Computed values

## monoclinic La2Mg2Ru (space group C2/c, #15)
r2SCAN results
5d orbital population per La atom (occupied states): 2.5
band center ε_5d − E_F of occupied La states: -1.63 eV
4f orbital population per La atom (occupied states): 0.2
band center ε_4f − E_F of occupied La states: -1.57 eV
4d orbital population per Ru atom (occupied states): 7.6
band center ε_4d − E_F of occupied Ru states: -2.09 eV

## LaPd2Cu (space group R-3m)
r2SCAN results
avg. Bader charge (La): 1.58 e
avg. Bader charge (Pd): -0.75 e
avg. Bader charge (Cu): -0.07 e

## orthorhombic Bi3Ca7N2 (space group Cmmm, #65)
r²SCAN+rVV10 results
spectral extent of optical hyperbolicity: 0.19 eV
mean imaginary part of the interband dielectric function from 800 to 2500 nm: 5.0

## orthorhombic AlGaTiZn (space group Pmmm, #47)
r2SCAN results
N(E_F): 0.28 per eV per atom

## hexagonal As7Er2Ni12 (space group P-6, #174)
r2SCAN results
bulk modulus B: 163 GPa

## Li2PaTe3 (space group C2/m)
HSE06 results
calculated smallest direct band-gap energy E_g,dir: 1.93 eV

## orthorhombic AgSn2Sr (space group Cmcm, #63)
r2SCAN results
Sr 4d partial density of states at the Fermi level per eV per Sr atom: 0.46
Ag 4d partial density of states at the Fermi level per eV per Ag atom: 0.067
Sn 5s partial density of states at the Fermi level per eV per Sn atom: 0.052
Sn 5p partial density of states at the Fermi level per eV per Sn atom: 0.42

## orthorhombic AsSbSr3 (space group Pmmn, #59)
HSE06 results
calculated smallest direct band-gap energy E_g,dir: 1.44 eV
calculated band-gap energy (incl. SOC): 1.34 eV
calculated minimum direct band gap with spin-orbit coupling: 1.36 eV

## rhombohedral K3Se8UY3 (space group R-3m, #166)
r²SCAN+rVV10 results
3p orbital population per K atom (occupied states): 6.0
centroid of the occupied K 3p PDOS (E_VBM = 0): -13.86 eV
4d orbital population per Y atom (occupied states): 1.7
6d orbital population per U atom (occupied states): 2.4
5f orbital population per U atom (occupied states): 2.9
centroid of the occupied U 5f PDOS (E_VBM = 0): -0.58 eV

## tetragonal Al2NbV (space group I4/mmm, #139)
r2SCAN results
N(E_F): 0.45 per eV per atom

## rhombohedral IrO8P2Rb (space group R-3, #148)
r2SCAN results
magnetic moment: 0.17 Bohr magnetons per atom

## cubic Ba4Nb3O12Sr (space group Im-3m, #229)
r2SCAN results
ε_2^inter(3 eV): 0.02
ε_2^inter(5 eV): 4.1